Simulation summary

With HSE, we obtain for a Pb_{Pt} center (next to 3 Al and 5 Ru) in Al4 Ni1 Pt4 Ru3 (Cm) (1 in every 12 substituted) (remark: doubtful: it includes the strain energy of another functional's geometry) an energy of substitution of 1.59 eV.
Calculations on a neutral Ag_{Zr} center in Ag1 Ir1 Sc1 Zr1 (F-43m) (32 atoms/cell) with r²SCAN yield an average outward displacement of the defect's nearest neighbors of 0.075 Å and a largest displacement of a host atom of 0.164 Å.
With r²SCAN+rVV10, we obtain for a neutral V_{Ta} center (site 1 of 2) in C2 Nb1 Ta2 W1 (P3m1) (24 atoms/cell) a N(E) within ~0.4 eV of EF of 0.354 states/eV per atom.
Calculations on Pb5Se4Te (Immm) with PET-OMat-S (machine-learned potential) yield a bulk modulus K of 43 GPa.
Calculations on Nb2 S8 Ta1 W1 (Imm2) with r²SCAN+D3(BJ) yield a lattice parameter a of 3.290 Å, a b-axis lattice constant of 24.46 Å, a lattice parameter c of 5.701 Å, a density of 5.841 g/cm3, a mean distance to the closest neighbouring atom of 2.444 Å and an average distance from S to its 3 nearest neighbors of 2.451 Å.
With HSE, we obtain for a (100) slab of Ir3 Mg2 Zn6 (roughly 9 angstroms thick, using the ordered phase's crystallographic axes, outermost magnesium atoms replaced by cadmium) a work function φ of 4.13 eV.
With HSE, we obtain for ordered GaSb0.25As0.75 (Amm2) (remark: doubtful: it includes the strain energy of another functional's geometry) a mixing energy relative to GaAs and GaSb in the P42/mnm structure of 26.12 meV/atom.
With HSE, we obtain for ordered CdS0.6Se0.4(100) (Immm) (film 5.8 angstroms in thickness) (remark: doubtful: this k-mesh is coarse for a metal) a work function φ of 5.07 eV.
With HSE, we obtain for a (001) slab of Co3 Ru2 (around 13 Å thick, {110} surface in the parent cubic setting, substitutional Ir on the outermost Ru sites) a magnetic moment of 1.55 μB/atom.
With GGA-PBEsol, we obtain for N1 Ta1 W1(100) (P4/nmm) (film 9.2 angstroms in thickness) a N(E) within ~0.2 eV of EF of 0.518 states/eV per atom.
Calculations on Ge1 La2 Rh3(10-10) (P63/mmc) (film 9.7 angstroms in thickness) with r²SCAN yield a work function φ of 2.85 eV.
With PET-OMAD-S (machine-learned potential), we obtain for C1 N4 Nb1 Ti4 (I4/mmm) a Voigt–Reuss–Hill shear modulus of 163.7 GPa, a Young's modulus E in the Hill approximation of 406.4 GPa, an elastic stiffness constant C11 of 471.6 GPa, an elastic stiffness constant C12 of 202.0 GPa, an elastic stiffness constant C13 of 109.3 GPa and an elastic stiffness constant C33 of 574.0 GPa.
As measured, undoped CuGaS2 (chalcopyrite, I-42d) has a band gap of 2.4 eV (direct). Calculations on a Pd_{Cu} center in chalcopyrite CuGaS2 (1 in every 8 substituted) with HSE (remark: doubtful: the run may have ended in a false, metastable or unconverged electronic or spin state) yield a calculated max. energy gap near EF of 1.268 eV and a calculated energy gap between occupied and unoccupied states of 0.000 eV.
With HSE, we obtain for an In_{Rh} center in F1 P1 Rh1 Sr1 (P4/nmm) (1 in every 8 substituted) a N(E) within ~0.4 eV of EF of 0.236 states/eV per atom.
With MS-B86bl, we obtain for a Sn_{Ga} center in Al5 Ga1 (P-6m2) (1 in every 4 substituted) a N(E) within ~0.4 eV of EF of 0.397 states/eV per atom.
With r²SCAN+SOC, we obtain for a neutral V_{La} center (14-fold site) in La5 Sn1 Zn2 (I4/mcm) (relative to the pure elements, supercell of 32 atoms) (remark: doubtful: it includes the strain energy of another functional's geometry) an energy of formation of 1.66 eV.